orthorhombic SnIn2Pt3 [Cmcm]
functional: r²SCAN
real part of the dielectric function at 633 nm: -7.4
imaginary part of the dielectric constant at a wavelength of 633 nm: 12

orthorhombic Ga4Pd4Zr3 [Immm]
functional: r²SCAN
real part of the dielectric function at 633 nm: -2.6
imaginary part of the dielectric constant at a wavelength of 633 nm: 20

Y3ZnAl3Si2 [P-62m]
functional: r²SCAN
real part of the dielectric function at 633 nm: 6.6
imaginary part of the dielectric constant at a wavelength of 633 nm: 29

cubic PtRhZrMg [F-43m]
functional: r²SCAN
real part of the dielectric function at 633 nm: 1.0
imaginary part of the dielectric constant at a wavelength of 633 nm: 9.2

rhombohedral Pd7Sr3B2 [R-3m]
functional: r²SCAN
real part of the dielectric function at 633 nm: 0.33
imaginary part of the dielectric constant at a wavelength of 633 nm: 15

orthorhombic Al5CoSc3 [Amm2]
functional: r²SCAN
real part of the dielectric function at 633 nm: 2.4
imaginary part of the dielectric constant at a wavelength of 633 nm: 22

Ir2Al9 [P21/c]
functional: r²SCAN
real part of the dielectric function at 633 nm: 5.3
imaginary part of the dielectric constant at a wavelength of 633 nm: 26

ε-InAu3
functional: r²SCAN
real part of the dielectric function at 633 nm: -8.1
imaginary part of the dielectric constant at a wavelength of 633 nm: 10